DFT results

compound, space group, system, method, remark, energy of the highest saddle above the substitutional guest [eV]
Zr, "P6_3/mmc, hexagonal", Pd interstitial migration, PBEsol on r²SCAN geometries, the same calculation in r2SCAN missed its lab check, 1.63